Simulation summary

We ran PBEsol on rhombohedral LaAl₄Si₃ (R-3m) and found that its E_form is -0.20 eV atom⁻¹.
We ran r2SCAN+rVV10 on orthorhombic ScAlZrSe₅ (Pnma) and found that its E_form is -1.48 eV atom⁻¹.
We ran r²SCAN on tetragonal HfGaC (P4/nmm) and found that its E_form is -0.38 eV atom⁻¹.
When Ba5GeN2 (Pmmn) (no spin) is calculated with r²SCAN, the E_form is -0.57 eV atom⁻¹.